AuBiS2 (space group P3m1) by r2SCAN meta-GGA -> DOS within ~0.2 eV of EF 0.247 states/eV per atom, mean carrier speed at the Fermi energy 5.245 10⁵ m/s
CoPtSi2 (space group P21), +1.5% biaxial strain in the (010) plane by GGA-PBE -> DOS within ~0.2 eV of EF 0.399 states/eV per atom, E(ε) − E(0) 2.447 meV per atom, avg. in-plane stress (+ = tension) 1.868 GPa
germanium monohydride (space group P42/mmc) by DFT-LDA -> DOS within ~0.2 eV of EF 0.299 states/eV per atom, mean carrier speed at the Fermi energy 11.09 10⁵ m/s
BiFeTe3 (space group Pm-3m) by WC -> DOS within ~0.2 eV of EF 1.044 states/eV per atom, spin polarization around the Fermi energy -29.65 %, maximum local spin moment 2.324 μB